DFT results

At the HSE06 level, a sheet of SnGeRhVTe6 shows a net magnetic moment μ of 0.2 μB per atom.

At the PBEsol level, a free-standing 2D crystal of Br4HgZn shows a formation energy from the elements of -0.7 eV per atom.

At the r2SCAN level, AuNi5Zn6 in Pmmm, orthorhombic shows a density of electronic states g(E) within roughly 0.4 eV on either side of the Fermi level of 0.318 states/eV per atom.

According to MACE-MPA-0 (machine-learned potential), InN2Y in R-3m, rhombohedral has a mean atomic volume of 14 Å³ per atom.